{"compound": "ordered PdIn0.5Ga0.5", "space_group": "No. 123", "method": "DFT-r2SCAN", "density of states within about 0.2 eV of the Fermi energy [states/eV per atom]": 0.343, "mean Fermi velocity ⟨v_F⟩ [10⁵ m/s]": 8.438}
{"compound": "AuIn intermetallic", "space_group": "No. 2", "method": "DFT-HSE06", "density of states within about 0.2 eV of the Fermi energy [states/eV per atom]": 0.262, "mean Fermi velocity ⟨v_F⟩ [10⁵ m/s]": 11.96}
{"compound": "Ni2TaAl3", "space_group": "Cmmm", "system": "on the lattice of Ti2TaAl3", "method": "DFT-PBEsol", "density of states within about 0.2 eV of the Fermi energy [states/eV per atom]": 0.622}
{"compound": "ScIrSn intermetallic", "space_group": "No. 216", "method": "vdW-DF3-opt1", "density of states within about 0.2 eV of the Fermi energy [states/eV per atom]": 1.150, "mean Fermi velocity ⟨v_F⟩ [10⁵ m/s]": 3.201}